DFT results

r2SCAN gives Y₂IrSn₂ (space group C2/m) a permittivity at 633 nm (ε1) of 4.7 and a permittivity at 633 nm (ε2) of 16.
r2SCAN predicts that Sc₄Mg₃Hf (space group P4/mmm) has a permittivity at 633 nm (ε1) of -6.0 and a permittivity at 633 nm (ε2) of 15.
r2SCAN predicts that ScCo4Al (space group F-43m) has a permittivity at 633 nm (ε1) of -7.0 and a permittivity at 633 nm (ε2) of 23.
r2SCAN predicts that RhCuZn₄ (space group Cmcm) has a permittivity at 633 nm (ε1) of -7.1 and a permittivity at 633 nm (ε2) of 13.
r2SCAN gives Y₃Pt₄Ga₂ (space group C2/m) a permittivity at 633 nm (ε1) of -4.4 and a permittivity at 633 nm (ε2) of 13.
r2SCAN predicts that HfTiCoCu (space group F4̄3m) has a permittivity at 633 nm (ε1) of 0.05 and a permittivity at 633 nm (ε2) of 13.
r2SCAN predicts that Au2Zn (space group Cmcm) has a permittivity at 633 nm (ε1) of -16 and a permittivity at 633 nm (ε2) of 8.6.
r2SCAN gives Sc3Hg4Cd (space group R-3m) a permittivity at 633 nm (ε1) of -2.0 and a permittivity at 633 nm (ε2) of 19.
r2SCAN gives MgTiPd₄Zn₂ (space group P4/mmm) a permittivity at 633 nm (ε1) of 2.4 and a permittivity at 633 nm (ε2) of 22.
r2SCAN predicts that CaZn₃Si (space group Imma) has a permittivity at 633 nm (ε1) of 2.4 and a permittivity at 633 nm (ε2) of 19.
r2SCAN predicts that CrPd2Ag (space group P4/mmm) has a permittivity at 633 nm (ε1) of -7.3 and a permittivity at 633 nm (ε2) of 15.
r2SCAN gives TiMoB₂ (space group Pmc2₁) a permittivity at 633 nm (ε1) of 3.4 and a permittivity at 633 nm (ε2) of 25.